First-principles data

| Crystal | Space group | System | Theory | Remark | Result |
|---|---|---|---|---|---|
| SiC | - | B migration by the interstitial mechanism, 3C, charge +3 | DFT-HSE06 | this method missed its lab check | migration barrier (in all three dimensions) 3.09 eV |
| zinc blende indium phosphide | - | diffusion of interstitial W, q = +1, unpaired electrons: 1 | DFT-HSE06 | The search reached its limit of time before it had tried every likely hop, so a lower path is likelier than usual; If the spin changes on the way, to 3 unpaired electrons, the barrier in r2SCAN could be as low as 0.95 eV; If the spin changes on the way, to 3 unpaired electrons, the barrier in HSE06 could be as low as 0.78 eV | migration barrier (in all three dimensions) 1.11 eV |
| rhombohedral lanthanum aluminate | - | diffusion of interstitial F, q = +1 | RPA+ on r2SCAN's orbitals | r2SCAN's barrier changed by +0.34 eV from the smaller supercell to the larger, so it may not be converged in the cell's size; At the highest saddle the closed shell isn't the lowest electronic state; this method missed its lab check | migration barrier (within the (0 0 1) plane) 2.62 eV |
| BeTe | F-43m | Be migration by the interstitial mechanism, charge: 2, path: the easiest | r2SCAN on a learned potential's paths | - | migration barrier 0.23 eV |
| zinc blende ZnSe | - | diffusion of interstitial C, q = 0, unpaired electrons: 2 | DFT-r2SCAN | If the spin changes on the way, to 0 unpaired electrons, the barrier in r2SCAN could be as low as 0.99 eV; If the spin changes on the way, to 0 unpaired electrons, the barrier in HSE06 could be as low as 0.88 eV; In r2SCAN, in the smaller cell, this record's own spin lies at only 0.86 eV at the highest saddle of the path with 0 unpaired electrons; this method missed its lab check | migration barrier (in all three dimensions) 1.39 eV |
| bulk 2H-molybdenum disulfide | - | diffusion of interstitial Cl, q = -1 | CCSD(T) embedded in RPA+ | r2SCAN's barrier changed by -0.26 eV from the smaller supercell to the larger, so it may not be converged in the cell's size; r2SCAN's value in the smaller cell, where this and the later corrections are taken, differs from the larger cell's by 0.25 eV; The program warned of gap_may_close; this method missed its lab check | migration barrier (within the (0 0 1) plane) 1.27 eV |
| BN | - | P migration by the vacancy mechanism, hexagonal, on N's site, paired with a vacancy of N, charge +1 | DFT-HSE06 | r2SCAN's value in the smaller cell, where this and the later corrections are taken, differs from the larger cell's by 0.21 eV; this method missed its lab check | migration barrier (within the (0 0 1) plane) 5.50 eV |
| ZnBa3Sb2O9 | P63/mmc | diffusion of interstitial Zn, ion charge: 2, path: the easiest | HSE06 on a learned potential's paths | - | migration barrier 0.28 eV |
| wurtzite zinc oxide | - | diffusion of interstitial Fe, q = +2, unpaired electrons: 4 | DFT-HSE06 | - | migration barrier (within the (0 0 1) plane) 0.49 eV |
| GaAs | - | Mn migration by the interstitial mechanism, zinc-blende, charge +1, unpaired electrons: 4 | RPA+ on HSE06's orbitals | - | migration barrier (in all three dimensions) 0.34 eV |
| bixbyite indium oxide | - | diffusion of interstitial Be, q = +2 | RPA+ on r2SCAN's orbitals | this method missed its lab check | migration barrier (in all three dimensions) 1.67 eV |
| polar orthorhombic hafnium oxide | - | vacancy-assisted diffusion of substitutional F on O sites, q = +3 | RPA+ on HSE06's orbitals | The guest and the vacancy have formal charges of one sign, so they may repel, and be kept together only by the definition; this method missed its lab check | migration barrier (along [0 0 1]) 0.63 eV |